First-principles data

Crystal, Case, Theory, Remark, Result
Ru(0001) with a terrace Cl coverage of 6.0 nm⁻², "etch step *RuO + *Cl → RuOCl(g) (the Ru is an adatom, and takes Cl from the terrace), periodic surface cell, 1.01 nm² in area", rev-vdW-DF2//r2SCAN+rVV10, not checked against measurements; other bonds change too, "forward activation energy, relative to the initial state (IS) 0.00 eV"
F occupying the oxygen site in amorphous 1:1:2 In-Ga-Zn oxide, "O position with first-shell Ga at 1.84, 1.88 Å and Zn at 1.97 Å in the undefected host, EF at the CB minimum, (1/2)F2 and (1/2)O2 as energy references", HISS, a learned potential made the glass; not checked against measurements; one site in one model; includes a lasting rearrangement of the glass, defect formation energy E^f[X^q] for q = +1 -0.30 eV
"O-covered Mo(110) (0.50 ML, threefold sites, 2×1)", "Hf atom (bonded to 4 Cl, and to 2 O of the surface) of intact adsorbed HfCl4, adsorbed at a surface density of 0.89 × 10¹⁴ per cm²", RPBE ΔSCF on r2SCAN+rVV10 geometries, "not checked against measurements; at best metastable, as a reacted form is lower; less sure for a transition metal in a compound", "hafnium 4f7/2 core-electron binding energy shift (ΔCEBE) from Hf bonded to 4 Cl in gaseous HfCl4, after addition of the work function of the surface without adsorbate -2.50 eV"
the aqueous oxidation of the Si-Ge bond of SiH2(OH)-Ge(SiH3)3 (a cluster model of SiGe) by H2O2, "3 further explicit waters, etchant at 1 mol/L, multistep oxidation", LC-ωPBE-D3(BJ)/SMD//B3LYP-D4, this method missed its lab check; the change with temperature is unreliable; ωB97M-V's barriers for Ge and SiGe are far above those from measured etch rates, lg(k/s⁻¹) per bond from Eyring theory at 80 °C and c(etchant) = 1 mol/L -6.0